Simulation summary

crystal	symmetry	method	result
Pd2ZrLa	P4/mmm, no. 123	r²SCAN	unscreened free-carrier plasma energy ħω_p 4.93 eV; minimum unscreened ħω_p over polarizations 3.86 eV; lowest plasmon frequency 11.16 eV; −Re(ε)/Im(ε) at a wavelength of 633 nm 0.06; solar absorptivity of the opaque material 42 %; T_vis of a 10 nm film 32 %
MgAg6In2	P42/mnm	r²SCAN	unscreened free-carrier plasma energy ħω_p 7.16 eV; minimum unscreened ħω_p over polarizations 7.05 eV; lowest plasmon frequency 8.75 eV; −Re(ε)/Im(ε) at a wavelength of 633 nm 1.1; solar absorptivity of the opaque material 20 %; T_vis of a 10 nm film 26 %
Cr2GeS4	Fd-3m, no. 227	r²SCAN	unscreened free-carrier plasma energy ħω_p 1.93 eV; lowest plasmon frequency 20.69 eV; solar absorptivity of the opaque material 67 %; T_vis of a 10 nm film 49 %; average interband contribution to Im(ε) in the 800–2500 nm range 9.0
Ca6AgGa	I4/mmm	r²SCAN	unscreened free-carrier plasma energy ħω_p 3.55 eV; minimum unscreened ħω_p over polarizations 3.43 eV; lowest plasmon frequency 9.84 eV; −Re(ε)/Im(ε) at a wavelength of 633 nm 1.9; solar absorptivity of the opaque material 29 %; T_vis of a 10 nm film 61 %
Ir3La8	R-3, no. 148	r²SCAN	unscreened free-carrier plasma energy ħω_p 1.83 eV; minimum unscreened ħω_p over polarizations 1.76 eV; lowest plasmon frequency 10.30 eV; −Re(ε)/Im(ε) at a wavelength of 633 nm 0.29; solar absorptivity of the opaque material 44 %; T_vis of a 10 nm film 35 %
Y6Cu5	Immm	r²SCAN	unscreened free-carrier plasma energy ħω_p 3.29 eV; minimum unscreened ħω_p over polarizations 2.53 eV; lowest plasmon frequency 12.05 eV; −Re(ε)/Im(ε) at a wavelength of 633 nm 0.50; solar absorptivity of the opaque material 40 %; T_vis of a 10 nm film 46 %
AlAu2MgBa	I-4m2, no. 119	r²SCAN	unscreened free-carrier plasma energy ħω_p 4.67 eV; minimum unscreened ħω_p over polarizations 3.31 eV; lowest plasmon frequency 4.21 eV; width of the transparent window on the high-energy side of the plasmon 0.00 eV; −Re(ε)/Im(ε) at a wavelength of 633 nm 0.88; solar absorptivity of the opaque material 32 %
MgRhIr2	Imma	r²SCAN	unscreened free-carrier plasma energy ħω_p 6.56 eV; minimum unscreened ħω_p over polarizations 5.77 eV; −Re(ε)/Im(ε) at a wavelength of 633 nm 0.85; solar absorptivity of the opaque material 24 %; T_vis of a 10 nm film 17 %; width of the photon-energy range with hyperbolic dispersion 0.00 eV